Computed values

reaction CH2C* → CH2* + C* on MnP-type RhSi(011) by non-spin-polarized r2SCAN+rVV10//rev-vdW-DF2 in VASP (remark: the same calculation in rev-vdW-DF2 missed its lab check; these minima needn't be the lowest) → forward reaction barrier relative to the local minimum directly before the TS 1.448 eV, reverse barrier from the local minimum just after the transition state 0.191 eV
the reaction HI* + O* → OH* + I* on δ-Ni2Si(100) by non-spin-polarized r2SCAN+rVV10//rev-vdW-DF2 in VASP (remark: the same calculation in rev-vdW-DF2 missed its lab check; these minima needn't be the lowest) → forward reaction barrier relative to the local minimum directly before the TS 0.064 eV, reverse barrier from the local minimum just after the transition state 1.017 eV
elementary step CH3CH2C(O)CHCHCHCH* + * → CH3CH2C(O)CHCHCCH* + H* on Mo(110) by non-spin-polarized r2SCAN+rVV10//rev-vdW-DF2 in VASP (remark: the same calculation in rev-vdW-DF2 missed its lab check; these minima needn't be the lowest) → forward reaction barrier relative to the local minimum directly before the TS 0.079 eV, reverse barrier from the local minimum just after the transition state 1.109 eV
the reaction CH3C(C)(CH3)NH2* → CH3C(C)CH3* + NH2* on Ir(111) by non-spin-polarized r2SCAN+rVV10//rev-vdW-DF2 (remark: the same calculation in rev-vdW-DF2 missed its lab check; these minima needn't be the lowest) → forward reaction barrier relative to the local minimum directly before the TS 0.951 eV, reverse barrier from the local minimum just after the transition state 0.666 eV
the reaction CN* → C* + N* on Rh(211) by non-spin-polarized r2SCAN+rVV10//rev-vdW-DF2 in VASP (remark: the same calculation in rev-vdW-DF2 missed its lab check; these minima needn't be the lowest) → forward reaction barrier relative to the local minimum directly before the TS 1.673 eV, reverse barrier from the local minimum just after the transition state 0.423 eV
the reaction AlBr2I* → AlBr2* + I* on Al3Ta(110) by non-spin-polarized r2SCAN+rVV10//rev-vdW-DF2 in VASP (remark: the same calculation in rev-vdW-DF2 missed its lab check; these minima needn't be the lowest) → forward reaction barrier relative to the local minimum directly before the TS 0.346 eV, reverse barrier from the local minimum just after the transition state 0.155 eV
CH2NH* → CH2N* + H* on Al3Ti(110) by non-spin-polarized r2SCAN+rVV10//rev-vdW-DF2 in VASP (remark: the same calculation in rev-vdW-DF2 missed its lab check; these minima needn't be the lowest) → forward reaction barrier relative to the local minimum directly before the TS 0.796 eV, reverse barrier from the local minimum just after the transition state 0.679 eV
decomposition of adsorbed SiH2CH3 to adsorbed CH3 and adsorbed SiH2 on the Ru(0001) surface by non-spin-polarized r2SCAN+rVV10//rev-vdW-DF2 in VASP (remark: the same calculation in rev-vdW-DF2 missed its lab check; these minima needn't be the lowest) → forward reaction barrier relative to the local minimum directly before the TS 0.253 eV, reverse barrier from the local minimum just after the transition state 0.425 eV